First-principles data

When BaFeNiAs2 (I-4m2) is calculated with r2SCAN, the cell volume per atom is 20.6 Å³ per atom. We ran r2SCAN on O3ScTi (Pnma) and found that its cell volume per atom is 10.4 Å³ per atom. When Ca2Li5N7Zr3 (R3m) is calculated with r2SCAN, the cell volume per atom is 11.1 Å³ per atom. When As3Cl2NaO4 (P1) is calculated with r²SCANh, the cell volume per atom is 20.6 Å³ per atom.